Computed values

Q: What does DFT-PBE give for AlFeBi₂O₆ in R3̄, #148 (+2% biaxial strain in the (0001) plane, other dimensions held) (remark: doubtful)?
A: The mean electron mass is 1.93 m_e.

Task: estimate the DFT-PBEsol result for Mg₂GeSiO₆ in R3, #146 (+2% biaxial strain in the (0001) plane) (remark: doubtful).
Answer: energy relative to the unstrained cell 11.01 meV/atom

Q: What does PBE+U give for Ga₆Ni₉Y₂Eu in P6/mmm, #191?
A: The calculated gap between filled and empty bands at the mesh's k-points, which can be wider than the band gap (0 if under 0.1 eV) is 0.00 eV.

Task: estimate the DFT-PBEsol result for wurtzite CdS in P6₃mc, #186 (-1% biaxial strain in the (10-10) plane).
Answer: lattice constant c 6.654 Å, density 4.876 g/cm³, mean distance to the nearest neighbour 2.518 Å, shortest distance from S to its first shell of neighbours 2.518 Å, longest distance from S to its first shell of neighbours 2.522 Å and strain normal to the (10-10) plane 1.146 %
Experiment gives unstrained CdS (P63mc) a density of 4.87 g/cm³. Experiment gives unstrained CdS (hexagonal, P63mc) a = 4.136, c = 6.713 Å.

Q: What does DFT-PBEsol give for Ti₂LiNaO₄ in C2/m, #12 (+1% biaxial strain in the (001) plane)?
A: The lattice constant a is 10.71 Å, the lattice constant b is 2.950 Å, the lattice constant c is 5.052 Å, the density is 3.994 g/cm³, the mean distance to the nearest neighbour is 2.084 Å and the shortest distance from O to its first shell of neighbours is 2.029 Å.

Q: What does DFT-PBE give for Sc₂PCl₃ in P4/mmm, #123?
A: The density of states within about 0.2 eV of the Fermi level is 0.329 states/eV per atom, the shear modulus (Hill average) is 35.57 GPa, the Young's modulus (Hill average) is 89.40 GPa, the elastic constant C11 is 136.0 GPa, the elastic constant C12 is 25.57 GPa and the elastic constant C13 is 11.27 GPa.

Q: What does DFT-PBEsol give for GeSnSSe in R3m, #160?
A: The shear modulus (Hill average) is 30.18 GPa, the Young's modulus (Hill average) is 75.10 GPa, the elastic constant C11 is 103.9 GPa, the elastic constant C12 is 25.44 GPa, the elastic constant C13 is 33.93 GPa and the elastic constant C33 is 58.23 GPa.

Task: estimate the DFT-PBEsol result for Ti₃ZrSi₄ in Pmmm, #47 (-1% uniaxial strain along [100]).
Answer: calculated band gap 0.0 eV

Q: What does PBE+U give for MnAgK₂F₆ in Fm3̄m, #225?
A: The largest spin moment on one atom is 4.250 μB.

Q: What does MACE-MPA-0 (machine-learned potential) give for pyrite-type OsSe₂ (-3.6% biaxial strain in the (001) plane)?
A: The energy relative to the unstrained cell is 69.31 meV/atom and the mean in-plane stress, positive in tension is -18.19 GPa.

Task: estimate the SCAN result for Sn₄C₃Ge in Amm2, #38.
Answer: volume 19 Å³/atom

Q: What does DFT-PBE give for Mn₂Y₂O₃S₃ in P4̄m2, #115?
A: The density of states within about 0.2 eV of the Fermi level is 0.422 states/eV per atom, the spin polarisation near the Fermi level is -10.58 % and the largest spin moment on one atom is 2.817 μB.